Calculations on orthorhombic AlNbO4 (aluminium niobate) (space group Pmma) with MACE-MPA-0 (machine-learned potential) yield a formation energy per atom of -2.79 eV per atom.

With PBEsol, we obtain for Ti3Nb2CN4 (space group R3m) a formation energy per atom of -1.47 eV per atom.

Calculations on hexagonal ReZrS2Te2 (space group P-6m2) with PBEsol (remark: doubtful: it includes the strain energy of another functional's geometry) yield a formation energy per atom of -0.42 eV per atom.

Calculations on triclinic V3Cr2Sr5O14 (space group P1) with PBE+U yield a formation energy per atom of -2.82 eV per atom.

Calculations on K2B2MnO6 (space group R-3m) with PBE+U yield a formation energy per atom of -2.35 eV per atom.

Calculations on Zn6S3SeTe2 (space group Pmm2) with PBEsol yield a formation energy per atom of -0.61 eV per atom.

Calculations on Ni2CuAl3 (space group Pm) with PBEsol yield a formation energy per atom of -0.26 eV per atom.

With PBE+D3, we obtain for InAlAsBi (space group Pmm2) a formation energy per atom of -0.10 eV per atom.

With PBEsol, we obtain for orthorhombic TeSiO4 (space group Cmmm) a formation energy per atom of -1.57 eV per atom.

With PBE, we obtain for Cr4ZnSnC2 (space group P-6m2) (remark: doubtful: it includes the strain energy of another functional's geometry) a formation energy per atom of 0.03 eV per atom.

Calculations on rhombohedral AlGaIn3Sb5 (space group R3m) with PBEsol yield a formation energy per atom of -0.07 eV per atom.

Calculations on KCaZrBiO6 (space group F-43m) with r2SCAN (remark: doubtful: it includes the strain energy of another functional's geometry) yield a formation energy per atom of -2.37 eV per atom.